DFT results

Formula	Space group	Case	Theory	Result
ZrHf2S2Se4	#156	-	HSE12s	calculated smallest direct gap 1.764 eV
gallium niobate	#12	-1.5% equibiaxial strain in (001)	DD-PBE0	calculated smallest direct gap 6.167 eV
BaCaBiF	P4/nmm	-	SCAN+rVV10	formation energy -2.19 eV per atom
Hg3Cd5S5Se3	#156	-	PET-MAD-S 1.6 (machine-learned potential)	elastic constant C44 12.34 GPa; Poisson's ratio (Hill average) 0.379; longitudinal speed of sound in a polycrystal 3.483 km/s; transverse speed of sound in a polycrystal 1.537 km/s; elastic Debye temperature 172.3 K